Computed values

the gas-phase dissociation Nb(NtBu)H3⁻ → NbH3⁻ + NtBu
functional: ωB97M-V//ωB97X-D3(BJ)
remark: not checked against measurements; unsure, as CCSD(T) disagrees; the double hybrid and the other functionals disagree
energy of dissociation at 0 K: 5.56 eV

gas-phase dissociation TeH(NMe2)⁻ (in loosely held pieces) → Te(NMe2)⁻ + H
functional: ωB97M-V//ωB97X-D3(BJ)
remark: not checked against measurements
energy of dissociation at 0 K: 1.57 eV